DFT results

Compound; Space group; Case; Method; Remark; Result
Cd4MgZnSe5Te; Cm; -; r2SCAN-L; -; hole effective mass (harmonic mean over directions) 0.346 m_0
TiAl5; C2/m; -; HSE06; -; E_form -0.1 eV/atom
orthorhombic CsLiCdTeSe; #20; -; PET-OMat-S (machine-learned potential); -; volume per atom 33 Å3/atom
tetragonal Ag2Cu2TiTe4; #121; biaxial ε_∥ = -0.75%, (001) plane; r²SCAN; without LO-TO splitting; top zone-centre optical mode 276 cm⁻¹